Q: What does DFT-HSE06 give for interstitial Si in 3C-SiC [F-43m] (3C polytype, charge +3, spin 1/2, about C3v symmetry, nucleus: Si with 4 C at 1.81 to 2.00 Å and 1 Si at 2.38 Å, 2.38 Å from the atom with the most spin, mean of 3 alike) (remark: the cell is far too small for this state; the isotropic part lacks core polarization)?
A: The isotropic ²⁹Si hyperfine parameter A_iso is -1.35 MHz and the b(²⁹Si) (A∥ = a + 2b) is -0.42 MHz.